{"compound": "CdSiTeO₆", "space_group": "#149", "method": "GGA-PBEsol", "remark": "doubtful", "hole mass (harmonic mean over directions) [m_e]": 1.165}
{"compound": "Zr₄CoPd", "space_group": "#123", "method": "GGA-PBEsol", "volume [Å³/atom]": 18.5}
{"compound": "Ge3Si", "space_group": "Pmma", "system": "-3% biaxial strain in the (010) plane", "method": "r²SCAN0", "remark": "doubtful", "calculated smallest direct gap [eV]": 1.400}
{"compound": "Hg₄SSeTe₂", "space_group": "#156", "method": "r²SCAN", "volume [Å³/atom]": 31.6}